Compound  Space group  System  Functional  Remark  Result
RbSmO2  R-3m  point defect Zr_{Sm}  r2SCAN with HSE06 band edges  further charges may be stable  unpaired electrons outside 4f shells (charge +1) 0.00; unpaired electrons outside 4f shells (charge 0) 1
tungsten sulfide selenide (WSeS)  P-3m1  point defect Pm_{W}  r2SCAN+rVV10 with HSE06 band edges  further charges may be stable  unpaired electrons outside 4f shells (charge 0) 1; unpaired electrons outside 4f shells (charge -1) 0.00
polar orthorhombic hafnium(IV) oxide  Pca21  point defect Er_{Hf}  r2SCAN with HSE06 band edges  -  unpaired electrons outside 4f shells (charge +1) 0.00; unpaired electrons outside 4f shells (charge 0) 1; unpaired electrons outside 4f shells (charge -1) 0.00
fluorite calcium difluoride  -  point defect Tb_{Ca}  r2SCAN with HSE06 band edges  further charges may be stable  unpaired electrons outside 4f shells (charge +1) 0.00; unpaired electrons outside 4f shells (charge 0) 1
TbSF  P4/nmm  point defect Zr_{Tb}  r2SCAN with HSE06 band edges  further charges may be stable  unpaired electrons outside 4f shells (charge +1) 0.00; unpaired electrons outside 4f shells (charge 0) 1
Ag1 As1 Mg1 O4  I4̄, No. 82  erbium dopant on a silver site  r2SCAN with HSE06 band edges  -  unpaired electrons outside 4f shells (charge +2) 0.00; unpaired electrons outside 4f shells (charge +1) 1; unpaired electrons outside 4f shells (charge 0) 0.00
Zn3BeS4  I-42m  point defect Er_{Zn}, at (0, 0, 0), Wyckoff 2a  r2SCAN with HSE06 band edges  -  unpaired electrons outside 4f shells (charge +1) 0.00; unpaired electrons outside 4f shells (charge 0) 1; unpaired electrons outside 4f shells (charge -1) 0.00
C-type dysprosium sesquioxide  -  point defect Cr_{Dy}, at (0, 0, 0), Wyckoff 8a  r2SCAN with HSE06 band edges  -  unpaired electrons outside 4f shells (charge +3) 0.00; unpaired electrons outside 4f shells (charge +2) 1; unpaired electrons outside 4f shells (charge +1) 2; unpaired electrons outside 4f shells (charge 0) 3; unpaired electrons outside 4f shells (charge -1) 4; unpaired electrons outside 4f shells (charge -2) 5
Tb3CuSnS7  P63  Sn on Tb's site  r2SCAN with HSE06 band edges  -  unpaired electrons outside 4f shells (charge +1) 0.00; unpaired electrons outside 4f shells (charge 0) 1; unpaired electrons outside 4f shells (charge -1) 0.00
TmAgSe2  P212121  interstitial Tm  r2SCAN with HSE06 band edges  From another starting structure this defect rearranged the whole cell, so a lower form exists, its energies are upper limits, and its levels may be wrong  unpaired electrons outside 4f shells (charge +3) 0.00; unpaired electrons outside 4f shells (charge +2) 1; unpaired electrons outside 4f shells (charge +1) 0.00; unpaired electrons outside 4f shells (charge 0) 1